Simulation summary

With HSE06, we obtain for tetragonal Co5Ga4Al (space group P4/mmm) (uniaxially strained by -1.5% along [110]) a calculated bandgap energy of 0.00 eV.
With r2SCAN, we obtain for Fe2AgGa3 (space group P4/mmm) a mean density of states in a window of roughly ±0.2 eV centred on E_F of 0.598 states/eV per atom, a degree of spin polarisation around E_F of -51.10 % and a highest spin moment of any atom of 2.048 μB.